Simulation summary

Task: estimate the r2SCAN result for an O atom (bonded to 2 In, 1 Ga and 1 Zn; 3.61 Å from the defect) at interstitial H (charge -1; as H on metal; nearest metals Ga at 1.7 Å, Zn at 1.8 Å, Ga at 3.1 Å, In at 3.4 Å and In at 3.5 Å) in a-InGaZnO₄ at a low density of 4.75 g/cm³ (remark: not checked against measurements; a learned potential made the glass; usually not the lowest form at this charge; without the cell's charged background, about 0.2 eV higher per unit of positive charge; with the core hole its sign may differ).
Answer: initial-state chemical shift of the O 1s binding energy from its mean in the defect-free film -0.10 eV and initial-state O 1s core-level shift (CLS) from the same atom's binding energy in the pristine structure -0.37 eV